Crystal; Symmetry; System; Theory; Result
MoP; P-6m2, No. 187; at 4 GPa; DFT (PBEsol); "lowest zone-center optical phonon frequency (negative if imaginary) 420.8 cm-1; 300 K lattice-scattering resistivity in the basal plane 10.85 μΩ cm; ρph(300 K) along c 7.852 μΩ cm; λep 0.262; electron mean free path at 300 K 11.79 nm"
AlAs2Sc; P-4m2, No. 115; -; DFT (PBEsol); calculated minimum direct energy gap 1.207 eV